| formula | functional | remark | ΔEf [eV atom⁻¹] | experiment |
|---|---|---|---|---|
| hexagonal dichromium nitride | DFT (LDA) | doubtful: it includes the strain energy of another functional's geometry | -0.7 | formation enthalpy -114.7 kJ/mol, or -0.3963 eV/atom (298 K) |